DFT results

compound, symmetry, case, theory, remark, result
tetragonal NiCo₂S₄, "I4₁/amd, #141", "Sb_Ni, 1 in 4", LDA, -, D(E) averaged from about 0.4 eV below to about 0.4 eV above E_F 0.526 states/eV per atom
corundum-type In₂S₃, -, "Cu_In, 1 in 12", GGA-PBEsol, -, M_tot per cell 2 μB; maximum atom-resolved spin moment 0.502 μB
(110)-oriented tetragonal RuPtNi₃Al₅ surface, "P4mm, #99", 6.3 Å film, r²SCAN, -, surface energy 1.74 J/m2
CaIrGa3, I4mm, "(100) surface, 4.2 Å film", HSE, -, workfunction 3.34 eV
monoclinic Ti₅Co₆Ni, "C2/m, #12", "Ti_Co⁰ (next to 5 Co, 1 Ni and 7 Ti), 24-atom cell", GAM, -, D(E) averaged from about 0.4 eV below to about 0.4 eV above E_F 0.957 states/eV per atom; spin polarisation near the Fermi level 4.78 %; M_tot per cell 2.763 μB; maximum atom-resolved spin moment 0.699 μB
SrAgCrSe3, P21/m, "neutral Cr vacancy, 24-atom cell", PBEsol+DMFT, -, long-time d-shell moment in the paramagnet (maximum over sites) 3.237 μB; largest instantaneous d-shell magnetic moment 3.455 μB
Y2Ir4NiGa3, C222, "Al substituting for Ga (4-fold site), 1 in 9", r²SCAN, -, D(E) averaged from about 0.4 eV below to about 0.4 eV above E_F 0.617 states/eV per atom
orthorhombic Cu₃VSe₂Te₂, "Cmm2, #35", "Cu_Te⁰, 32-atom cell, from the pure elements", r²SCAN, -, defect formation enthalpy ΔH_f 3.45 eV
rhombohedral CaY₃Al₈, "R3m, #160", "Ni_Al (site 3 of 4), 1 in 32", r²SCAN, -, energy of substitution 0.12 eV
monoclinic ZrSn₄S₁₀, "C2/m, #12", "two-dimensional crystal, 1 layer", r2SCAN+D3(BJ), -, cleavage energy 0.29 J/m2
TiTaCN, R3m, "(11-20) surface, 9.2 Å film", r²SCAN, -, mean NN distance 2.091 Å; distance between the top and bottom atomic planes of the slab 7.780 Å; min. internuclear distance 2.004 Å
triclinic Cu₃Ga₃S₂O₄, "P1̄, #2", -, LDA, doubtful: it includes the strain energy of another functional's geometry, ΔE_mix vs. R3̄m CuGaO₂ and R3̄m CuGaS₂ 61.53 meV/atom
CuAl₅, -, "slab model of the (110) surface, about 9 Å thick ({111} on the underlying cubic axes), with Mg for the outermost Al", r²SCAN, -, D(E) averaged from about 0.2 eV below to about 0.2 eV above E_F 0.406 states/eV per atom
hexagonal Hf₄AuC₂S, "P6̄m2, #187", "N_C, 1 in 8", HSE, doubtful: it includes the strain energy of another functional's geometry, energy of substitution -1.21 eV
(100)-oriented orthorhombic Ca₂GeP₂ surface, "Cmc2₁, #36", 3.8 Å film, GGA-PBEsol, -, surface energy 0.66 J/m2
monoclinic RbKSb₂S₄, "C2, #5", "v_Rb⁰, 32-atom cell, from the pure elements", PBEsol+D3, doubtful: it includes the strain energy of another functional's geometry, defect formation enthalpy ΔH_f 4.06 eV